Calculated properties

| Formula | Space group | Case | Functional | Remark | Result |
|---|---|---|---|---|---|
| BaTeSe | Imm2 | neutral Se vacancy (next to 2 Te), 36-atom cell, from the pure elements | rev-vdW-DF2 | doubtful: it includes the strain energy of another functional's geometry | formation energy 1.1 eV |
| NiAg2Zn5 | No. 139 | - | PBEsol | without LO-TO splitting | highest zone-center phonon 207 cm⁻¹ |
| BiTeSe4 | No. 10 | two-dimensional (2D) nanosheet, number of layers: 4 | HSE06+D3(BJ) | - | calculated band gap 0.0 eV |
| MnNi4Ge6 | No. 121 | - | WC | - | density of states within about 0.4 eV of the Fermi level 0.491 states/eV per atom; spin polarisation near the Fermi level -12.87 %; largest spin moment on one atom 3.867 μB |